Simulation summary

crystal & space group & system & method & result \\
\hline
CaHMgN & I4₁md & +1.5% biaxial strain parallel to (100) & PBE+D3(BJ) & calculated VBM–CBM gap 1.5 eV \\
Ge2Sc2Te5 & P-3m1 & - & DFT (LDA) & V/N 27 Å³ per atom \\